Crystal	Case	Method	Remark	Enthalpy barrier at 298 K with respect to the free reactants on the singlet potential energy surface [kJ mol⁻¹]
the gas-phase reaction HfCpCl3 + Si(NH2)4 → Hf(NH2)CpCl2 + SiCl(NH2)3	second reactant: a molecular model of an amino group; surface modeled: silicon nitride	r2SCAN-D4//ωB97X-D3(BJ)	not checked against measurements; the saddle lies below the separated products; another of the model's groups binds in the highest saddle, which may lie too low	-15.1